PbSb2O6-type CaSb2O6 (P-31m), (11-20) surface, 10.5 Å film by revTPSS → calculated E_gap 2.1 eV; vs experimental value: bulk CaSb2O6 (layered structure, P-31m): band gap 3.6 eV
Pt3NiSi4 (Pm), Ge(Si) (next to 2 Ni and 4 Pt), site fraction 1/16 by GGA-PBEsol → DOS near EF (about ±0.4 eV) 0.284 states/eV per atom
CoFe (Cmmm) by GGA-PBEsol → net magnetic moment μ 2.2 μ_B/atom; vs experimental value: CoFe (CsCl type (B2), Pm-3m): saturation moment per atom 2.35 μB (atomically ordered)
Si5CGe4(11-20) surface (R3m), thickness t = 5.6 Å by GGA-PBEsol → E_vac − EF 4.8 eV
MoPH(11-20) surface (P-6m2), thickness t = 4.5 Å by GGA-PBE → DOS near EF (about ±0.2 eV) 0.397 states/eV per atom
ordered CdSe0.5S0.5(1 0 0) surface (Pmn2_1), thickness t = 6.4 Å by GGA-PBE → E_vac − E_VBM 5.8 eV
CuAl4 (Immm), V(Cu)^{0}, Al-rich case, periodic cell with 35 atoms by PBE+D3(BJ) (remark: doubtful: it includes the strain energy of another functional's geometry) → E_f 0.9 eV
Ti2CrN3(0 1 0) surface (Immm), thickness t = 8.4 Å by GGA-PBEsol → DOS near EF (about ±0.2 eV) 0.375 states/eV per atom, electron spin polarization in an energy window around EF -21.55 %, maximum atom-resolved spin moment 2.755 μ_B
CsY, (10-10) film, about 8 Å thick, with Rb for the outermost Cs by DFT-LDA → E_vac − EF 2.5 eV
Ga3Al3P5As (P1), Pb(Al) (next to 2 As and 2 P), site fraction 1/6 by r²SCAN (remark: doubtful: it includes the strain energy of another functional's geometry) → energy of substitution 2.9 eV
GeBi2Te4 (R-3m), sheet, 1 layer by DFT-LDA → enthalpy of formation -0.1 eV atom⁻¹
hafnium indium carbide MAX phase, Hf(In)^{0}, 32-atom supercell, referenced to the pure elements by GGA-PBE (remark: doubtful: it includes the strain energy of another functional's geometry) → E_f 1.5 eV
CrB-type CaSi (Cmcm), (001) surface, 3.9 Å film by GGA-PBEsol → ⟨dNN⟩ 2.650 Å, height difference between the highest and lowest nuclei in the film 2.097 Å, shortest interatomic contact 2.311 Å
W3Te5Se, sheet by HSE06+D3(BJ)-ATM (remark: doubtful: it includes the strain energy of another functional's geometry) → enthalpy of mixing from the two-dimensional end members WTe2 and WSe2 of the same structure type 7.656 meV atom⁻¹
TaNb2(0 0 1) surface (Fmmm), thickness t = 7.0 Å by PET-OMat-S (machine-learned potential) → surface energy σ 2.0 J/m2
ordered W0.25Mo0.75STe (P3m1) by r2SCAN+rVV10 → a-axis length 3.339 Å, unit-cell parameter c 26.79 Å